First-principles data

Al$_{2}$BiLaO$_{6}$ in No. 121 by revPBE -> hole eff. mass (directional harmonic avg.) 1.259 m0
LaAgTi2O6 in P4/mmm, +2.4% biaxial strain in the (001) plane by MACE-MPA-0+D3(BJ) (machine-learned potential) -> volume 12.2 Å3/atom
ordered ScGa$_{0.5}$Al$_{0.5}$O$_{3}$ in No. 8, +3.6% isotropic strain within the (100) plane by PBEsol -> electron effective mass m* 0.44 m0
SSe$_{2}$Te$_{3}$Zn$_{6}$ in No. 156 by PET-OMat-S (machine-learned potential) -> Hill-averaged shear modulus G$_{H}$ 23.60 GPa, isotropic Young's modulus in the Voigt–Reuss–Hill (VRH) scheme 60.99 GPa, elastic constant C$_{11}$ 85.22 GPa, elastic constant C$_{12}$ 32.78 GPa, elastic constant C$_{13}$ 27.40 GPa, elastic constant C$_{33}$ 94.60 GPa